First-principles data

1. rubidium iodate (RbIO<sub>3</sub>) (R3m, No. 160): derived from diffusion Monte Carlo on cohesion (with LDA's fixed nodes, against r²SCAN+rVV10) downward DMC correction to the cohesive energy 0.24 eV/atom
2. Li2B2S5 (Cmcm): DFT-PBE formation energy from the elements -0.72 eV/atom